At the HSE06 on r2SCAN geometries level, substitutional Ge on the As site at the As core of the undissociated 60° dislocation in AsGa [F-43m, #216] (Burgers vector 1/2⟨110⟩, line along ⟨110⟩, glide plane (111), core structure: glide set, with a 5/7 ring and a single period, one defect per 16.0 Å of line) (remark: the same calculation in r2SCAN missed its lab check in Si; includes the potential of a charged line, which depends on the cell) shows an Eb to the dislocation (Eb > 0 attractive), EF at midgap, q_core = +1, q_bulk = -1 of 0.76 eV and a segregation energy to the dislocation for charge state -1, sign chosen so that positive means attraction of 0.25 eV.
According to harmonic transition-state theory on RPBE//rev-vdW-DF2, Rh(hfac)(CO)2* → Rh(hfac)(CO)* + CO* on Rh(211) with 11.2 B atoms nm⁻² preadsorbed (1.78 nm² cell, hfac: hexafluoroacetylacetonate) (remark: may be too fast, as any rise to the separated fragments isn't counted) has a log₁₀ of the forward rate constant kf (s⁻¹) at 200 °C of 12.3, a log₁₀ of the forward rate constant kf (s⁻¹) at 300 °C of 12.5, a log₁₀ of the forward rate constant kf (s⁻¹) at 400 °C of 12.6 and a reactive sticking coefficient at 300 °C (log10) of -2.0.
At the rev-vdW-DF2 level, an antiparallel bilayer of GaSe-type InS on ZrSe2 midway between AbC AccA and AbC BaaB stacking (sites lettered from the bottom, anions in capitals, strained to a common lattice) (remark: not checked against measurements; sensitive to the choice of valence shells) shows an energy relative to AbC AccA stacking of 21.37 meV per unit cell and a vertical distance between the nearest atomic planes of adjacent layers of 3.119 Å.
At the RPBE on r2SCAN geometries level, Bi impurity in W [Im-3m, #229] (remark: the same calculation in r2SCAN missed its lab check on differences between solutes) shows an equilibrium vacancy-mechanism diffusion activation energy Q, measured from its lowest-energy site of 4.32 eV.